First-principles data

crystal, method, average volume per atom [Å³/atom]
sulvanite-type Cu₃TaS₄, DFT (PBE), 21.6